- amorphous oxide with a metal composition of In:Ga:Zn = 3:2:1, In atom (bonded to 5 O; 3.79 Å from the defect) at interstitial H (charge -1; as H on metal; nearest metals In at 1.9 Å, In at 1.9 Å, Zn at 2.3 Å, In at 2.7 Å and Ga at 3.3 Å): LAK on r²SCAN geometries (remark: such values missed their lab check, which had only other elements; a learned potential made the glass; usually not the lowest form at this charge) ¹¹⁵In C_Q -246 MHz
- a-InGaO (In:Ga = 1:1), In atom (bonded to 4 O; 1.82 Å from the defect) at an O vacancy with one H 3.2 Å away (charge -1; as H on metal; the missing O was bonded to 3 In and 1 Ga; the metals nearest to the vacant site are Ga at 1.7 Å, In at 1.8 Å, In at 2.5 Å, Ga at 3.6 Å and Ga at 3.7 Å): HSE06 on r²SCAN geometries (remark: such values missed their lab check, which had only other elements; a learned potential made the glass; metals trap two of the electrons, and in HSE06 such forms are almost never as stable as charge +1) ¹¹⁵In C_Q 315 MHz
- amorphous In-Ga-Zn oxide (In:Ga:Zn = 3:1:1), In atom (neighbours O at 2.10, 2.11, 2.20 and 2.21 Å; H at 1.82 Å; nearest metal In at 3.24 Å; 1.82 Å from the defect) at an O vacancy with one H 3.9 Å away (charge +1; as H on metal; the missing O was bonded to 1 In and 3 Zn; the metals nearest to the vacant site are Zn at 2.0 Å, Zn at 2.1 Å, Zn at 2.4 Å, In at 2.5 Å and In at 3.0 Å): r2SCAN (remark: such values missed their lab check, which had only other elements; a learned potential made the glass) ¹¹⁵In C_Q -118 MHz, EFG tensor asymmetry 0.70
- a-InZnO (In:Zn = 5:1), In atom (bonded to 5 O; to 6 O without the defect; 2.86 Å from the defect) at an O vacancy (charge +2; the missing O was bonded to 3 In and 1 Zn; nearest metals Zn at 1.3 Å, In at 2.3 Å, In at 2.4 Å, In at 2.9 Å and Zn at 3.2 Å): LAK on r²SCAN geometries (remark: such values missed their lab check, which had only other elements; a learned potential made the glass; includes a lasting rearrangement of the glass) ¹¹⁵In C_Q 195 MHz
- a-InGaO (In:Ga = 3:1), In atom (bonded to 6 O at 2.08 to 2.52 Å), pristine, quenched model 7: r2SCAN (remark: such values missed their lab check, which had only other elements; a learned potential made the glass) ¹¹⁵In C_Q -144 MHz, EFG tensor asymmetry 0.23
- amorphous In-Ga-Zn oxide (In:Ga:Zn = 5:1:3), In atom (bonded to 6 O at 2.08 to 2.37 Å), defect-free, quenched sample 6: HSE06 on r²SCAN geometries (remark: such values missed their lab check, which had only other elements; a learned potential made the glass) ¹¹⁵In C_Q 231 MHz
- amorphous In-Zn oxide (In:Zn = 1:3), In atom (bonded to 6 O and 1 H; to 6 O without the defect; 1.86 Å from the defect) at interstitial H (charge -1; as H on metal; nearest metals Zn at 1.7 Å, In at 1.9 Å, Zn at 2.2 Å, In at 2.5 Å and Zn at 2.9 Å): HSE06 on r²SCAN geometries (remark: such values missed their lab check, which had only other elements; a learned potential made the glass; usually not the lowest form at this charge) ¹¹⁵In C_Q 216 MHz
- amorphous oxide with a metal composition of In:Ga:Zn = 5:1:6, In atom (bonded to 4 O and 1 H; to 5 O without the defect; 1.88 Å from the defect) at an O vacancy holding one H (charge -1; as H on metal; the missing O was bonded to 3 In and 1 Zn; nearest metals Zn at 1.7 Å, In at 1.9 Å, In at 2.7 Å, Zn at 3.1 Å and In at 3.2 Å): HSE06 on r²SCAN geometries (remark: such values missed their lab check, which had only other elements; a learned potential made the glass; metals trap two of the electrons, and in HSE06 such forms are almost never as stable as charge +1) ¹¹⁵In C_Q 237 MHz
- a-InGaO (In:Ga = 1:5), In atom (bonded to 5 O and 1 H; to 5 O without the defect; 2.26 Å from the defect) at an O vacancy holding one H (charge +1; as H on metal; the missing O was bonded to 1 In and 2 Ga; nearest metals Ga at 1.8 Å, In at 2.3 Å, Ga at 3.0 Å, Ga at 3.6 Å and Ga at 3.7 Å): LAK on r²SCAN geometries (remark: such values missed their lab check, which had only other elements; a learned potential made the glass; includes a lasting rearrangement of the glass) ¹¹⁵In C_Q -296 MHz
- a-InZnO (In:Zn = 2:1), In atom (bonded to 6 O; 2.53 Å from the defect) at interstitial H (charge -1; as a hydroxyl; nearest metals In at 2.2 Å, In at 2.5 Å, Zn at 2.5 Å, In at 2.9 Å and Zn at 3.2 Å): r2SCAN (remark: such values missed their lab check, which had only other elements; a learned potential made the glass; it may ionize in a larger cell; metals trap two of the electrons, and in HSE06 such forms are almost never as stable as charge +1) ¹¹⁵In C_Q 159 MHz, EFG tensor asymmetry 0.58
- amorphous oxide with a metal composition of In:Ga:Zn = 3:1:2, In atom (bonded to 5 O; to 7 O without the defect; 2.63 Å from the defect) at an O vacancy (charge +2; the missing O was bonded to 2 In, 1 Ga and 1 Zn; nearest metals In at 2.0 Å, Ga at 2.1 Å, In at 2.6 Å, Zn at 2.8 Å and Zn at 3.2 Å): HSE06 on r²SCAN geometries (remark: such values missed their lab check, which had only other elements; a learned potential made the glass; includes a lasting rearrangement of the glass) ¹¹⁵In C_Q 300 MHz
- amorphous oxide with a metal composition of In:Ga:Zn = 10:1:1, In atom (bonded to 5 O; 2.78 Å from the defect) at an O vacancy holding two H (charge +2; as one H on metal and a hydroxyl; the missing O was bonded to 3 In and 1 Ga; nearest metals Ga at 1.8 Å, In at 2.2 Å, In at 2.5 Å, In at 2.8 Å and In at 3.6 Å): LAK on r²SCAN geometries (remark: such values missed their lab check, which had only other elements; a learned potential made the glass; includes a lasting rearrangement of the glass; the sign means little, as η is near 1) ¹¹⁵In C_Q 131 MHz
- amorphous oxide with a metal composition of In:Ga:Zn = 2:1:3, In atom (bonded to 5 O; 2.97 Å from the defect) at an O vacancy (charge 0; the missing O was bonded to 2 In and 1 Zn; nearest metals In at 2.0 Å, Zn at 2.3 Å, In at 2.6 Å, Zn at 2.6 Å and In at 3.0 Å): LAK on r²SCAN geometries (remark: such values missed their lab check, which had only other elements; a learned potential made the glass; it may ionize in a larger cell) ¹¹⁵In C_Q -139 MHz
- amorphous oxide with a metal composition of In:Ga:Zn = 2:1:2, In atom (bonded to 6 O; 3.81 Å from the defect) at interstitial H (charge -1; as a hydroxyl; nearest metals Zn at 2.6 Å, Zn at 2.7 Å, In at 2.7 Å, Ga at 3.0 Å and Zn at 3.2 Å): LAK on r²SCAN geometries (remark: such values missed their lab check, which had only other elements; a learned potential made the glass; it may ionize in a larger cell; metals trap two of the electrons, and in HSE06 such forms are almost never as stable as charge +1; includes a lasting rearrangement of the glass; the sign means little, as η is near 1) ¹¹⁵In C_Q 223 MHz
- non-crystalline In$_2$O$_3$, In atom (bonded to 6 O; 3.17 Å from the defect) at interstitial H (charge -1; as a hydroxyl; nearest metals In at 2.6 Å, In at 2.7 Å, In at 2.9 Å, In at 3.2 Å and In at 3.2 Å): HSE06 on r²SCAN geometries (remark: such values missed their lab check, which had only other elements; a learned potential made the glass; metals trap two of the electrons, and in HSE06 such forms are almost never as stable as charge +1; includes a lasting rearrangement of the glass) ¹¹⁵In C_Q -143 MHz
- a-InGaO (In:Ga = 2:1), In atom (bonded to 5 O; 2.77 Å from the defect) at interstitial H (charge +1; as a hydroxyl; nearest metals Ga at 2.6 Å, In at 2.7 Å, In at 2.8 Å, In at 2.8 Å and Ga at 3.1 Å): HSE06 on r²SCAN geometries (remark: such values missed their lab check, which had only other elements; a learned potential made the glass) ¹¹⁵In C_Q 113 MHz
- a-InZnO (In:Zn = 1:1), In atom (neighbours O at 2.09, 2.10, 2.15, 2.15 and 2.20 Å; nearest metal Zn at 2.99 Å; 2.35 Å from the defect) at an O vacancy (charge +2; the missing O was bonded to 4 In; nearest metals In at 2.2 Å, In at 2.3 Å, In at 2.4 Å, In at 2.8 Å and Zn at 3.2 Å): LAK on r²SCAN geometries (remark: such values missed their lab check, which had only other elements; a learned potential made the glass) ¹¹⁵In C_Q 332 MHz, EFG tensor asymmetry 0.01
- amorphous oxide with a metal composition of In:Ga:Zn = 1:4:1, In atom (bonded to 5 O at 2.11 to 2.23 Å), pristine, quenched model 4: r2SCAN (remark: such values missed their lab check, which had only other elements; a learned potential made the glass) ¹¹⁵In C_Q -149 MHz, EFG tensor asymmetry 0.78
- amorphous oxide with a metal composition of In:Ga:Zn = 1:3:6, In atom (bonded to 6 O at 2.07 to 2.36 Å), pristine, quenched model 7: HSE06 on r²SCAN geometries (remark: such values missed their lab check, which had only other elements; a learned potential made the glass; the sign means little, as η is near 1) ¹¹⁵In C_Q 248 MHz
- amorphous oxide with a metal composition of In:Ga:Zn = 4:2:3, In atom (bonded to 4 O; to 5 O without the defect; 2.67 Å from the defect) at an O vacancy holding one H (charge -1; as H on metal; the missing O was bonded to 3 In and 1 Zn; nearest metals In at 2.0 Å, In at 2.0 Å, Zn at 2.3 Å, In at 2.7 Å and Zn at 3.2 Å): HSE06 on r²SCAN geometries (remark: such values missed their lab check, which had only other elements; a learned potential made the glass; it may ionize in a larger cell; metals trap two of the electrons, and in HSE06 such forms are almost never as stable as charge +1; the sign means little, as η is near 1) ¹¹⁵In C_Q -114 MHz
- amorphous oxide with a metal composition of In:Ga:Zn = 4:1:1, In atom (neighbours O at 2.06, 2.10, 2.14, 2.19 and 2.45 Å; nearest metal In at 3.09 Å; 2.26 Å from the defect) at an O vacancy (charge +2; the missing O was bonded to 3 In; nearest metals In at 2.3 Å, In at 2.5 Å, In at 2.8 Å, In at 3.0 Å and In at 3.1 Å): HSE06 on r²SCAN geometries (remark: such values missed their lab check, which had only other elements; a learned potential made the glass) ¹¹⁵In C_Q 179 MHz, EFG tensor asymmetry 0.69
- amorphous oxide with a metal composition of In:Ga:Zn = 2:3:1, In atom (bonded to 6 O; 2.77 Å from the defect) at an O vacancy with one H 4.2 Å away (charge -1; as H on metal; the missing O was bonded to 2 In and 2 Ga; the metals nearest to the vacant site are In at 1.6 Å, Zn at 1.8 Å, Ga at 1.9 Å, Ga at 3.1 Å and Ga at 3.6 Å): LAK on r²SCAN geometries (remark: such values missed their lab check, which had only other elements; a learned potential made the glass; it may ionize in a larger cell; metals trap two of the electrons, and in HSE06 such forms are almost never as stable as charge +1) ¹¹⁵In C_Q 180 MHz
- amorphous oxide with a metal composition of In:Ga:Zn = 1:1:2, In atom (bonded to 5 O and 1 H; to 6 O without the defect; 1.91 Å from the defect) at an O vacancy holding one H (charge -1; as H on metal; the missing O was bonded to 2 In and 2 Zn; nearest metals Zn at 1.9 Å, In at 2.1 Å, Zn at 2.7 Å, In at 3.0 Å and Ga at 3.2 Å): HSE06 on r²SCAN geometries (remark: such values missed their lab check, which had only other elements; a learned potential made the glass; metals trap two of the electrons, and in HSE06 such forms are almost never as stable as charge +1) ¹¹⁵In C_Q -186 MHz